[PBEsol] FeB-type hafnium monosilicide(1 0 0) slab, d_slab = 6.9 Å: work function φ = 2.6 eV
[MS2] AlVRe2 (space group F-43m, no. 216): DOS near E_F (about ±0.4 eV) = 0.887 states/eV per atom, mixing enthalpy with respect to Fm-3m AlRe3 and Fm-3m AlV3 = -77.74 meV/atom